Simulation summary

| Crystal | Symmetry | expt. | Method | Mass density [g/cm³] | Formation energy ΔEcp relative to the most competing phases [meV per atom] | Cohesion energy [eV per atom] |
|---|---|---|---|---|---|---|
| Na2TiOS2 | P2_1/c | - | r2SCAN | 2.36 | -13 | 4.54 |
| 3R-MoSe2 | - | MoSe2 (P63/mmc): density = 6.9 g/cm³, cohesive energy = 4.55 eV per atom (heats of formation) | r2SCAN+rVV10 | 6.81 | -235 | 4.56 |